DFT results

Within r²SCAN, PtInGa in F-43m is found to have a flat-surface solar absorptance of 24 %, a plasmonic quality factor −ε1/ε2 at 800 nm of 2.91, an optical reflectance for 800 nm light of 89 % and a luminous transmittance in daylight (10 nm film) of 51 %. orthorhombic KCdF3 in Pnma was studied in PBE0, where its Eg^PBE0 equals 6.17 eV. Within HSE, RbTiO(BO3) in P3 is found to have a theoretical Eg^dir of 5.29 eV. Within GGA-PBE, MgIn2 intermetallic in I4_1/amd is found to have a ΔEf of -0.06 eV atom⁻¹.